[r²SCAN+rVV10] C5H8F4N2O (space group #15): highest phonon frequency = 3106 cm-1, mean phonon frequency = 1049 cm-1, Debye temperature of the mean phonon frequency = 2013 K, widest phonon gap = 1518 cm-1, zero point energy = 195.2 meV/atom, isochoric specific heat at 298 K = 1.07 J/(g K)
[r2SCAN meta-GGA] beta-tin (space group #141): highest phonon frequency = 131 cm-1, mean phonon frequency = 84 cm-1, Debye temperature of the mean phonon frequency = 161 K, widest phonon gap = 0 cm-1, zero point energy = 15.6 meV/atom, isochoric specific heat at 298 K = 0.207 J/(g K); vs observed: Debye temperature 200 K (low-temperature value)
[r²SCAN+rVV10] AgScSnSe4 (space group Imma) (remark: may be too low, without LO-TO splitting): highest phonon frequency = 280 cm-1
[r2SCAN meta-GGA] hexagonal barium titanium sulfide (space group #194) (remark: has imaginary modes; may be too low, without LO-TO splitting): highest phonon frequency = 424 cm-1
[r2SCAN meta-GGA] TiMo2AlC2 (space group #194): highest phonon frequency = 725 cm-1, mean phonon frequency = 368 cm-1, Debye temperature of the mean phonon frequency = 706 K, widest phonon gap = 169 cm-1, zero point energy = 68.4 meV/atom, isochoric specific heat at 298 K = 0.389 J/(g K)
[r2SCAN meta-GGA] spinel CuRh2S4 (space group Fd-3m): highest phonon frequency = 392 cm-1, mean phonon frequency = 235 cm-1, Debye temperature of the mean phonon frequency = 451 K, widest phonon gap = 46 cm-1, zero point energy = 43.7 meV/atom, isochoric specific heat at 298 K = 0.390 J/(g K)
[r2SCAN meta-GGA] sodium magnesium fluoride (NaMgF3) (space group #62): highest phonon frequency = 596 cm-1, highest longitudinal phonon frequency at gamma = 596 cm-1, mean phonon frequency = 282 cm-1, Debye temperature of the mean phonon frequency = 541 K, widest phonon gap = 0 cm-1, zero point energy = 52.5 meV/atom
[r²SCAN+rVV10] MnFeSe2 (space group #115): highest phonon frequency = 284 cm-1, mean phonon frequency = 163 cm-1, Debye temperature of the mean phonon frequency = 313 K, widest phonon gap = 0 cm-1, zero point energy = 30.4 meV/atom, isochoric specific heat at 298 K = 0.349 J/(g K)
[r2SCAN meta-GGA] Lu3Ni6Si2 (space group #229): highest phonon frequency = 375 cm-1, mean phonon frequency = 186 cm-1, Debye temperature of the mean phonon frequency = 357 K, widest phonon gap = 98 cm-1, zero point energy = 34.6 meV/atom, isochoric specific heat at 298 K = 0.272 J/(g K)
[r2SCAN meta-GGA] In6S7 (space group P21/m): highest phonon frequency = 317 cm-1, mean phonon frequency = 167 cm-1, Debye temperature of the mean phonon frequency = 319 K, widest phonon gap = 0 cm-1, zero point energy = 31.0 meV/atom, isochoric specific heat at 298 K = 0.332 J/(g K)
[r2SCAN meta-GGA] Ba3NdRu2O9 (space group #176): highest phonon frequency = 788 cm-1, mean phonon frequency = 287 cm-1, Debye temperature of the mean phonon frequency = 550 K, widest phonon gap = 48 cm-1, zero point energy = 53.4 meV/atom, isochoric specific heat at 298 K = 0.342 J/(g K)
[r²SCAN+rVV10] InGeS3 (space group #162): highest phonon frequency = 415 cm-1, highest longitudinal phonon frequency at gamma = 415 cm-1, mean phonon frequency = 213 cm-1, Debye temperature of the mean phonon frequency = 408 K, widest phonon gap = 43 cm-1, zero point energy = 39.6 meV/atom